Calculated properties

An In atom (bonded to 5 O at 2.02 to 2.32 Å) in amorphous InGaZnO4 (cooled at 270 K/ps) (defect-free, quenched sample 6) was studied in LAK on r2SCAN geometries (remark: such values missed their lab check, which had only other elements; a learned potential made the glass), where its ¹¹⁵In quadrupole coupling C_Q (eQV_zz/h) equals 215 MHz.